Calculations on NbCoSi [F-43m, no. 216] with PBEsol yield an atomic volume of 14.4 Å³ per atom.
Calculations on BeMgCdSSe₂ [Pmm2, no. 25] (superlattice period 1 + 1) with PBEsol yield a hole effective mass mh* harmonically averaged over directions of 0.434 m₀.
With SCAN+rVV10, we obtain for Ag2AlInSe4 [P21] (2 + 2 superlattice) (remark: doubtful: it includes the strain energy of another functional's geometry) a heat of formation of -0.48 eV/atom.
Measurements on MnS2 (Pa-3) find an ordered moment of 5 μB (for Mn, 4.2 K). Calculations on MnS₂ [P-3m1, no. 164] with r²SCAN+SOC yield a maximum spin magnetic moment on a single atom of 3.162 μ_B and a magnitude of the largest atomic orbital magnetic moment of 0.001 μ_B.
With PBEsol, we obtain for TaAu3Zn2 [P4/mmm] an electronic density of states near the Fermi level (within about 0.4 eV) of 0.382 states/eV per atom.
Calculations on a two-dimensional structure of Mn₂Ga₂Se₅ with rVV10 (remark: not the ground state) yield a heat of formation of -0.40 eV/atom.
With r²SCAN+D3(BJ), we obtain for a two-dimensional structure of Ga₂TeSe (bilayer, 0° twist, Se at the hollow site) (remark: doubtful) a valence band maximum below the vacuum level of 5.02 eV.
With SevenNet-l3i5 (machine-learned potential), we obtain for V₂RuPt [Pmmm, no. 47] (superlattice period 1 + 1) a heat of formation of -0.34 eV/atom.
With SCAN+rVV10, we obtain for Ir₂Ni₄Al₂C [P4/mmm, no. 123] a heat of formation of -0.41 eV/atom.
With HSE06, we obtain for Sr₂Li₂BiSbTe₆ [P-1, no. 2] (superlattice period 2 + 2) a theoretical energy gap of 1.53 eV.
With rSCAN, we obtain for InHSe [P-1, no. 2] (remark: doubtful: it includes the strain energy of another functional's geometry) a heat of formation of -0.44 eV/atom.
With LDA, we obtain for Pd₂AuSn [Fm-3m, no. 225] an electronic density of states near the Fermi level (within about 0.4 eV) of 0.438 states/eV per atom.